Simulation summary

Q: What does r²SCAN give for trigonal LiCu$_{2}$Se$_{2}$ (P-3m1)?
A: The atomic volume is 17.5 Å³ per atom.

Task: estimate the r²SCAN result for monoclinic MgZr$_{2}$Au$_{6}$ (C2/m).
Answer: ρλ figure of merit along the worst transport axis 26.1 ×10⁻¹⁶ Ω m²

Task: estimate the r²SCAN result for Ti4RhIn3 (P4/mmm).
Answer: L* (CIELAB colour) 76, CIE 1976 a* coordinate 2, yellowness (b*) 1 and metric chroma C*$_{ab}$ 2

Q: What does r²SCAN give for IrCu7Zn3 (Cm)?
A: The iridium 5d density of states at the Fermi energy per eV per iridium atom is 0.83, the copper 3d density of states at the Fermi energy per eV per copper atom is 0.12 and the zinc 3d density of states at the Fermi energy per eV per zinc atom is 0.006.